r2SCAN+U run on Cu31YCa16O64 [P1] finished: magnetic moment per atom = 0.00 Bohr magnetons per atom
r²SCAN run on La2BC [Cmcm] finished: magnetic moment per atom = 0.00 Bohr magnetons per atom
HSE run on Ga6Sc17AuO36 [P1] finished: magnetic moment per atom = 0.00 Bohr magnetons per atom
HSEsol run on Zn15Mg16KTe31I [Cm] finished: magnetic moment per atom = 0.00 Bohr magnetons per atom